Crystal; System; Method; Remark; ¹⁷O QCC (C_Q) [MHz]; Quadrupole asymmetry parameter η
glassy InGaZnO4; "O atom (bonded to 1 In, 1 Ga and 1 Zn; 2.75 Å from the defect) at an O vacancy holding one H (charge -1; as H on metal; the missing O was bonded to 2 Ga and 1 Zn; nearest metals Zn at 1.6 Å, Ga at 1.8 Å, Ga at 1.9 Å, Zn at 3.2 Å and In at 3.3 Å)"; DFT (r2SCAN); "such values missed their lab check; a learned potential made the glass; it may ionize in a larger cell; metals trap two of the electrons, and in HSE06 such forms are almost never as stable as charge +1"; 4.62; 0.36